Compound	Space group	System	Functional	Remark	Result
monoclinic Cd8S4Se3Te	Pm	-	Stillinger-Weber (force field)	-	lowest optical phonon at the zone centre (negative if imaginary) 51.44 cm⁻¹
tetragonal ordered CdS0.5Se0.5	P-4m2	+4.5% biaxial strain parallel to (001), zero out-of-plane strain	GGA-PBEsol	-	lowest optical phonon at the zone centre (negative if imaginary) 52.95 cm⁻¹
tetragonal Cd5S2Se2Te	I4mm	-	PET-MAD-S 1.6 (machine-learned potential)	-	lowest optical phonon at the zone centre (negative if imaginary) 29.90 cm⁻¹
silicon-III	-	+3% biaxial strain parallel to (001), zero out-of-plane strain	PET-MAD-S 1.6 (machine-learned potential)	-	lowest optical phonon at the zone centre (negative if imaginary) 178.0 cm⁻¹
2H-CuInO2	P63/mmc	-1.2% biaxial strain in the (0001) plane	MACE-MPA-0 (machine-learned potential)	-	lowest optical phonon at the zone centre (negative if imaginary) 32.30 cm⁻¹
dhcp cobalt	-	-	PET-OMat-S (machine-learned potential)	-	lowest optical phonon at the zone centre (negative if imaginary) 102.7 cm⁻¹
rhombohedral LuTlPI	R3m	(0001)-plane biaxial strain: -2.4%	PBE+D3(BJ)	-	lowest optical phonon at the zone centre (negative if imaginary) 48.66 cm⁻¹
tetragonal ordered Cd0.5Zn0.5S	P-4m2	+2% uniaxial strain parallel to [110]	LDA	-	lowest optical phonon at the zone centre (negative if imaginary) 65.09 cm⁻¹; mean electronic relative permittivity 6.370; long-wavelength refractive index (mean over directions) 2.524
Al2AsBi	P3m1	-	LDA	-	lowest optical phonon at the zone centre (negative if imaginary) 45.44 cm⁻¹
GeSe2	P-3m1	-	LDA	-	lowest optical phonon at the zone centre (negative if imaginary) 127.7 cm⁻¹
tetragonal ordered GaP0.75As0.25	P-4m2	(001)-plane biaxial strain: -2.4%	GFN1-xTB (tight binding)	-	lowest optical phonon at the zone centre (negative if imaginary) 63.47 cm⁻¹
tetragonal Mg4CI4	I4/mmm	-	SevenNet-l3i5 (machine-learned potential)	doubtful: it relaxed to a cell whose proportions differ from the given one's by over 8%	lowest optical phonon at the zone centre (negative if imaginary) -69.56 cm⁻¹
orthorhombic ordered Zr0.5Ti0.5O2	Cmmm	-1.5% uniaxial strain parallel to [001]	rigid-ion Morse (force field)	-	lowest optical phonon at the zone centre (negative if imaginary) 178.1 cm⁻¹
monoclinic YGa5N6	Cm	-	MACE-MPA-0 (machine-learned potential)	-	lowest optical phonon at the zone centre (negative if imaginary) 66.29 cm⁻¹
hexagonal molybdenum mononitride (MoN)	P63/mmc	(0001)-plane biaxial strain: -1%	MACE-MPA-0 (machine-learned potential)	-	lowest optical phonon at the zone centre (negative if imaginary) 109.2 cm⁻¹
hexagonal silicon carbide (SiC)	P-6m2	+2% uniaxial strain parallel to [1-100]	r2SCAN+rVV10	-	lowest optical phonon at the zone centre (negative if imaginary) 59.78 cm⁻¹